Ni3Al (space group Pm-3m), randomly placed Al vacancies, 2.9 per 100 lattice sites, or 12% of the Al sites, begun with parallel moments / GGA-PBEsol / smallest nearest-neighbour separation between aluminum atoms 3.40 Å / shortest Al–Ni distance 2.43 Å / smallest nearest-neighbour separation between nickel atoms 2.36 Å
cubic RuAl intermetallic (space group Pm-3m, #221), random substitution of aluminum by ruthenium, defect concentration 6% on the Al sublattice, 2.8 per 100 sites overall, FM starting configuration / GGA-PBEsol / smallest nearest-neighbour separation between aluminum atoms 2.90 Å / shortest Al–Ru distance 2.53 Å / smallest nearest-neighbour separation between ruthenium atoms 2.52 Å